Computed values

compound  case  theory  remark  result
clean ruthenium (0001) surface  reaction Ru(EtCp)2 → C14H17Ru* + H* (by C-H scission; Ru(EtCp)2 = bis(ethylcyclopentadienyl)ruthenium) at a full inhibitor layer of p-toluidine (bound by toluidine → C7H8N* + ½ H2; 1.9 per nm²), less one molecule per cell,, A = 1.57 nm², P = 10 Pa  transition-state theory on r2SCAN+rVV10  not checked against measurements; a higher saddle may lie on the way; assumes that the H is carried off; with estimated vibrations  base-10 logarithm of the per-site net rate in s⁻¹ at 150 °C, assuming no competing reactions -0.1; base-10 logarithm of the per-site net rate in s⁻¹ at 250 °C, assuming no competing reactions 2.4; base-10 logarithm of the per-site net rate in s⁻¹ at 350 °C, assuming no competing reactions 3.8
amorphous HfO₂ surface with an OH density of 6.7 nm⁻²  reaction O-H* + HfCp(OMe)3 → O-Hf(C5H5)(OMe)2* + MeOH (HfCp(OMe)3 = (cyclopentadienyl)trimethoxohafnium) at a full inhibitor layer of aniline (bound by aniline + OH* → C6H6N* + H2O; 4.2 per nm²), less one molecule per cell,, A = 1.19 nm², P = 10 Pa  transition-state theory on HSE06-D3(BJ)//r2SCAN+rVV10  not checked against measurements; from a constrained structure, not a true saddle; one patch of a glass that a learned potential made; the top may be a constrained point on the way into the layer; with estimated vibrations  base-10 logarithm of the per-site net rate in s⁻¹ at 150 °C, assuming no competing reactions 0.4; base-10 logarithm of the per-site net rate in s⁻¹ at 250 °C, assuming no competing reactions -1.5; base-10 logarithm of the per-site net rate in s⁻¹ at 350 °C, assuming no competing reactions -2.8
clean copper (110) surface  reaction Ru(tmm)(CO)3 → Ru(tmm)(CO)2* + CO* (Ru(tmm)(CO)3 = tricarbonyl(trimethylenemethane)ruthenium), A = 1.08 nm², P = 10 Pa  transition-state theory on r2SCAN+rVV10  this method missed its lab check on sticking probabilities; a higher saddle may lie on the way; the adsorbed molecule has a nearly broken bond; the product can fall back, so it assumes a further step that takes 1 s; with estimated vibrations  base-10 logarithm of the per-site net rate in s⁻¹ at 150 °C, assuming no competing reactions -5.3; base-10 logarithm of the per-site net rate in s⁻¹ at 250 °C, assuming no competing reactions -4.1; base-10 logarithm of the per-site net rate in s⁻¹ at 350 °C, assuming no competing reactions -3.3; base-10 logarithm of the per-site net rate in s⁻¹ at 450 °C, assuming no competing reactions -2.7
amorphous SiO2 with 4.1 OH per nm²  reaction Mo(CO)6 → Mo(CO)5* + CO at a full inhibitor layer of (dimethylamino)dimethyl(octyl)silane (bound by SiMe2(nOct)(NMe2) + H* → SiC10H23* + C2H7N; 2.8 per nm²), 1.45 nm² cell, gas at 10 Pa  transition-state theory on HSE06-D3(BJ)//r2SCAN+rVV10  not checked against measurements; a higher saddle may lie on the way; an unconfirmed saddle; one patch of a glass that a learned potential made; the separated products may be too high; the slab has a lower form; with estimated vibrations  base-10 logarithm of the per-site net rate in s⁻¹ at 150 °C, assuming no competing reactions -27.9; base-10 logarithm of the per-site net rate in s⁻¹ at 250 °C, assuming no competing reactions -22.6; base-10 logarithm of the per-site net rate in s⁻¹ at 350 °C, assuming no competing reactions -19.1
clean TiN(100)  reaction [C7H6O]* + Mo(CO)6 → [C7H6O]Mo(CO)5* + CO at a full inhibitor layer of benzaldehyde (bound by benzaldehyde → benzaldehyde*; 2.2 per nm²), less one molecule per cell,, A = 1.78 nm², P = 10 Pa  transition-state theory on rev-vdW-DF2//r2SCAN+rVV10  not checked against measurements; its electronic state is in doubt; with estimated vibrations  base-10 logarithm of the per-site net rate in s⁻¹ at 150 °C, assuming no competing reactions 0.9; base-10 logarithm of the per-site net rate in s⁻¹ at 250 °C, assuming no competing reactions 0.4; base-10 logarithm of the per-site net rate in s⁻¹ at 350 °C, assuming no competing reactions 0.1
bare W(110)  reaction [C5H14NSi]* + ZrCp(NMe2)3 → NMe2* + [C5H14NSi]Zr(C5H5)(NMe2)2* (ZrCp(NMe2)3 = (cyclopentadienyl)tris(dimethylamido)zirconium) at a full inhibitor layer of (dimethylamino)trimethylsilane (bound by SiMe3(NMe2) → SiC5H14N* + ½ H2; 2.0 per nm²), 1.48 nm² cell, gas at 10 Pa  transition-state theory on rev-vdW-DF2//r2SCAN+rVV10  not checked against measurements; from a constrained structure, not a true saddle; the final products' energy is unknown; with estimated vibrations  base-10 logarithm of the per-site net rate in s⁻¹ at 150 °C, assuming no competing reactions -36.4; base-10 logarithm of the per-site net rate in s⁻¹ at 250 °C, assuming no competing reactions -30.8; base-10 logarithm of the per-site net rate in s⁻¹ at 350 °C, assuming no competing reactions -27.0